## the reactant complex of the gas-phase ligand exchange PtCl2(CO)2 + SiH2I2 → PtClI(CO)2 + SiH2ClI, singlet
ωB97X-D3(BJ) results
distance between the Pt and Cl atoms whose bond is broken in the reaction: 2.29 Å
bond order (Mayer) of the Pt–Cl bond broken on going from reactants to products: 0.80
distance between the Si and I atoms whose bond is broken in the reaction: 2.42 Å
bond order (Mayer) of the Si–I bond broken on going from reactants to products: 1.14
distance between the Pt and I atoms that become bonded in the reaction: 3.98 Å
platinum-iodine bond order from Mayer analysis for the bond that the reaction forms: 0.04

## gas-phase silylation reaction PtCl2(CO)2 + Si2H6 → Pt(SiH3)Cl(CO)2 + SiH3Cl
ωB97X-D3(BJ) results
bond length r(Pt–Cl) (reactant 1, reacting bond): 2.28 Å
MBO of the reacting Pt–Cl bond in reactant 1: 0.81
first reactant's Hirshfeld charge on platinum: 0.33 e
Si-Si bond length (reacting bond, second reactant): 2.33 Å
bond order (Mayer) of the second reactant's Si-Si bond involved in the reaction: 0.95
reaction-site Si charge in the second reactant from Hirshfeld population analysis: 0.2 e

## PtCl2(CO)2 + Zn(C2H5)2 → Pt(C2H5)Cl(CO)2 + Zn(C2H5)Cl TS (ligand exchange, gas phase), via the spin-singlet route
ωB97X-D3(BJ) results
r_Pt–Cl (breaking bond): 2.44 Å
Mayer bond order of the scissile platinum–chlorine bond: 0.52
r_Zn–C (breaking bond): 2.11 Å
Mayer bond order of the scissile zinc–carbon bond: 0.69
r(Pt–C) for the bond being formed: 2.58 Å
forming-bond Pt-C Mayer BO: 0.18

## activated complex of the bimolecular gas-phase abstraction in which PtCl2(CO)2 and SiH3 react to form PtCl(CO)2 and SiH3Cl, doublet-state reaction
ωB97X-D3(BJ) results
r_Pt–Cl (breaking bond): 2.48 Å
Mayer bond order of the scissile platinum–chlorine bond: 0.52
r(Si–Cl) for the bond being formed: 2.62 Å
forming-bond Si-Cl Mayer BO: 0.35

## transition state of the gas-phase ligand exchange PtCl2(CO)2 + SiH3N(CH3)2 → Pt(N(CH3)2)Cl(CO)2 + SiH3Cl, via the spin-singlet route
ωB97X-D3(BJ) results
r_Pt–Cl (breaking bond): 2.83 Å
Mayer bond order of the scissile platinum–chlorine bond: 0.21
r_Si–N (breaking bond): 1.96 Å
Mayer bond order of the scissile silicon–nitrogen bond: 0.68
r(Pt–N) for the bond being formed: 2.09 Å
forming-bond Pt-N Mayer BO: 0.50

## the transition state of the gas-phase silylation PtCl2(CO)2 + SiH4 → Pt(SiH3)Cl(CO)2 + HCl, singlet path, step 1 of 2
ωB97X-D3(BJ) results
distance between the Pt and Cl atoms whose bond is broken in the reaction: 2.44 Å
bond order (Mayer) of the Pt–Cl bond broken on going from reactants to products: 0.63
distance between the H and Si atoms whose bond is broken in the reaction: 1.65 Å
bond order (Mayer) of the H–Si bond broken on going from reactants to products: 0.63
distance between the Pt and Si atoms that become bonded in the reaction: 2.62 Å
platinum-silicon bond order from Mayer analysis for the bond that the reaction forms: 0.35